Q: What does DFT-LDA give for GaBP2 (space group P3m1) (+3% biaxial strain in the (0001) plane, other dimensions held)?
A: The calculated minimum vertical band gap is 0.275 eV.

Task: estimate the DFT (PBEsol) result for Sn2PbSiO8 (space group Cmmm).
Answer: bulk modulus 193 GPa